DFT results

| Formula | Symmetry | Case | Theory | Cleavage energy [J m⁻²] |
|---|---|---|---|---|
| γ-PdCl2 | P21/c | sheet, 2 layers | r2SCAN+rVV10 | 0.30 |
| Pt2IrS6 | #12 | 2D form, layer number N = 1 | rVV10 | 0.50 |
| BiSb2GaTe6 | #8 | 2D form, layer number N = 1 | r2SCAN+D3(BJ)-ATM | 0.26 |
| Zr2SSe3 | Pmn21 | sheet, 2 layers | HSE06+D3 | 0.24 |
| Sb6S4Te5 | #12 | 2D form, layer count 2 | rVV10 | 0.43 |
| HfTiSnS6 | Cm | sheet, 1 layer | r2SCAN+D3(BJ) | 0.33 |
| Mo2SSeTe2 | #8 | 2D form, layer count 2 | PET-MAD-S 1.6+D3(BJ) (machine-learned potential) | 0.48 |
| Sn3Ti2Se10 | #12 | 2D form, layer count 2 | r2SCAN+D3(BJ) | 0.33 |
| ScOCl | #59 | 2D form, layer count 3 | rVV10 | 0.26 |
| AsSeCl | #12 | 2D form, layer count 2 | PET-OMat-S+D3(BJ) (machine-learned potential) | 0.28 |
| LaFI2 | #194 | 2D form, layer number N = 1 | r2SCAN+D3(BJ) | 0.20 |
| SbP | R3m | sheet, 3 layers | r2SCAN+D3(BJ) | 0.74 |
| HfS2 | #166 | 2D form, layer number N = 1 | rVV10 | 0.34 |
| Mo3W2S4Se6 | #8 | 2D form, layer count 2 | rVV10 | 0.48 |
| Hf2S3Te | #12 | 2D form, layer count 3 | rVV10 | 0.39 |
| KOsOBr4 | C2/m | sheet, 1 layer | r2SCAN+D3(BJ) | 0.25 |